Simulation summary

| Crystal | Case | Theory | Remark | Defect level (+3/+2) above the valence band edge of monolayer WS2 [eV] | Defect level (+2/+1) above the valence band edge of monolayer WS2 [eV] |
|---|---|---|---|---|---|
| an O vacancy with added N near the interface of amorphous HfO2 on monolayer WS2 | 1.1 Å into the amorphous HfO2 from interface 1 | HSE06+D3(BJ) | one site in one model; a metastable level; the defect moves or rebonds away from this site; this method missed its lab check | 0.44 | 0.15 |